First-principles data

r2SCAN predicts that CsRb<sub>2</sub>NaRu<sub>2</sub>O<sub>8</sub> (space group P-3m1, No. 164) has a highest magnetic moment on any atom of 0.78 μB, a magnetisation μ<sub>0M</sub> of 0.00 T and an energy advantage of parallel spin alignment over the best alternative arrangement of -4 meV per magnetic atom.

r²SCAN+rVV10 gives CoGaSb2 (space group Pm) (remark: the magnetic order is undecided) a highest magnetic moment on any atom of 1.00 μB, a magnetisation μ<sub>0M</sub> of 0.00 T, an absolute value of the spin polarization at E<sub>F</sub> of 0.00 % and an energy advantage of parallel spin alignment over the best alternative arrangement of -1 meV per magnetic atom.